Calculated properties

compound  space group  system  theory  remark  result
RbSH (rubidium bisulfide)  P2<sub>1</sub>/m  -  HSE  -  calculated smallest valence-to-conduction band separation at the same k-point 4.32 eV; calculated band gap with SOC 4.30 eV
Ba<sub>3</sub>Nb<sub>4</sub>O<sub>12</sub> (310) surface  Im-3m  -  r²SCAN  -  E<sub>surf</sub> 1.19 J m-2
Er<sub>2</sub>CuAl  P4/mmm  -  r²SCAN  -  formation energy per atom -0.36 eV per atom
Ga4V2O9  C2/m  -  r²SCAN+U  -  highest magnetic moment on any atom 1.52 Bohr magnetons; μ<sub>0M</sub> 0.00 T; energy gain of the FM state over the most stable alternative spin configuration -12 meV per magnetic atom
C40 NbSi2  P6222  -  linear response in PBEsol  -  total EPC strength 0.35
Zr<sub>2</sub>BSb (10-12) surface  P6<sub>3</sub>/mmc  -  r²SCAN  -  work function 3.40 eV
Nb<sub>5</sub>S<sub>2</sub>  I4/mmm  -  rev-vdW-DF2  -  volume per atom 17.0 Å^3/atom
HfZrMo4  F-43m  -  r²SCAN  -  r2SCAN electron-phonon resistivity at room temperature in the lowest-resistivity direction 12.62 μΩ-cm
Sn<sub>2</sub>O<sub>3</sub> (ditin trioxide)  R-3  -  r²SCAN  -  volume per atom 17.7 Å^3/atom
SrLa<sub>2</sub>Te<sub>3</sub>  P-3m1  -  the bands' velocities (r²SCAN, with PBEsol's spin-orbit correction)  -  r2SCAN plasma energy including any spin-orbit correction 2.56 eV
CrB-type strontium monosilicide (010) surface  Cmcm  -  r²SCAN+rVV10  -  E<sub>surf</sub> 0.55 J m-2
BaCu<sub>2</sub>O<sub>2</sub> (110) surface  I4<sub>1</sub>/amd  -  r²SCAN+rVV10  -  E<sub>surf</sub> 0.98 J m-2
LaTh<sub>3</sub>N<sub>4</sub>  Cmmm  -  the Boltzmann equation for a metal (on r²SCAN's electron-phonon coupling, with PBEsol's spin-orbit correction)  -  r2SCAN electron mean free path at room temperature, including any spin-orbit correction 5.4 nm; r2SCAN electron-phonon resistivity at room temperature, SOC-corrected where applicable 27.38 μΩ-cm; electrical resistivity of a square nanowire 8 nm wide at room temperature (r2SCAN, with any SOC correction) 39.5 μΩ-cm; electron mean free time in the Drude model at room temperature 7.5 fs; ρ<sub>max</sub>/ρ<sub>min</sub> over directions (r2SCAN, SOC-corrected where applicable) 1.12; phonon-limited resistivity at room temperature along the most conductive direction (r2SCAN, with any spin-orbit correction) 25.96 μΩ-cm
Pb<sub>2</sub>MoO<sub>5</sub> (lead oxymolybdate)  C2/m  (11-1) surface  r²SCAN  -  E<sub>surf</sub> 0.25 J m-2
NiRhGe  Pnma  (112) surface, no spin  r²SCAN+rVV10  -  E<sub>surf</sub> 2.14 J m-2
Mo5Cr11  Pm  (111) surface, no spin  DFT-LDA  -  E<sub>surf</sub> 3.53 J m-2
Bi2MgSe4  R-3m  -  HSE  -  calculated energy gap 1.20 eV
CaPbTe<sub>2</sub>  P4/mmm  -  Boltzmann equation in r²SCAN  -  proportion of κ<sub>L</sub> due to wave-like phonon tunnelling at room temperature (Boltzmann equation, r2SCAN) 4.44 %; κ<sub>L</sub> anisotropy (max/min) at room temperature from the r²SCAN phonon BTE 1.09; lowest directional κ<sub>L</sub> at room temperature (r2SCAN, phonon BTE) 2.22 W/(m·K); r2SCAN average phonon linewidth-to-frequency ratio at room temperature 4.0 %; mean phonon thermal conductivity at room temperature calculated with the r2SCAN functional 2.28 W/(m·K)
PaN  Fm-3m  -  r²SCAN+rVV10  -  volume per atom 15.0 Å^3/atom
Ru<sub>2</sub>Al<sub>3</sub>  I4/mmm  -  r²SCAN  -  elastic shear modulus 121 GPa; Young's modulus (Y) 300 GPa
CaCu<sub>4</sub>As<sub>2</sub>  R-3m  -  r²SCAN+rVV10  -  volume per atom 15.6 Å^3/atom
Y<sub>2</sub>Ge (100) surface  Pnma  -  r²SCAN+rVV10  -  E<sub>surf</sub> 1.15 J m-2
ThRhGa  P-62m  -  r²SCAN  -  coherence length ξ of the defect-free superconductor calculated with the r2SCAN functional 674 nm; r2SCAN London penetration depth λ<sub>L</sub> in the clean limit 71 nm; λ × mean-squared phonon energy 79.7 meV²; logarithmic moment ω<sub>log</sub> of the Eliashberg spectral function at the r2SCAN level 11.5 meV
ordered Cd<sub>0.25</sub>Zn<sub>0.75</sub>Se  P-43m  -  HSE  -  magnetization M 0.00 Bohr magnetons per atom
Ba<sub>3</sub>Zn<sub>2</sub>P<sub>4</sub>  C2/m  -  HSE  -  formation energy per atom -0.96 eV per atom
La3Ga5ZrO14  P321  -  TASK  -  calculated direct–fundamental bandgap difference (TASK) 0.07 eV
Y<sub>3</sub>GaO<sub>6</sub>  Cmc2<sub>1</sub>  -  r²SCAN  -  ε<sub>s</sub> 13.5
Ti<sub>3</sub>Co<sub>4</sub>Cu  R-3m  -  revTPSS  the magnetic order is undecided  highest magnetic moment on any atom 0.67 Bohr magnetons; μ<sub>0M</sub> 0.00 T; modulus of the electron spin polarization P(E<sub>F</sub>) 0.00 %; energy gain of the FM state over the most stable alternative spin configuration -4 meV per magnetic atom
HfSi<sub>2</sub>O<sub>6</sub>  C2/c  wavelength: 248, thickness: 2000, diameter: 80, bias: 5, gap: HSE06, bands: semilocal, hole mobility: 29  a photodiode's simulation (drift-diffusion from r²SCAN and HSE06, with an input set by hand)  with an input set by hand; for evenly absorbed light, since the calculation absorbs none  photodiode 3 dB bandwidth 0.44 GHz; saturation current density J<sub>sat</sub> 108.3 A/cm²
CaSeO<sub>4</sub> (calcium selenate)  Pbcn  (001) surface  r²SCAN  -  E<sub>surf</sub> 0.20 J m-2
inverse perovskite Sc<sub>3</sub>InN (111) surface  -  -  r²SCAN  -  E<sub>surf</sub> 1.80 J m-2
Cr<sub>3</sub>Rh<sub>7</sub> (401) surface  C2/m  -  r²SCAN  -  work function 4.42 eV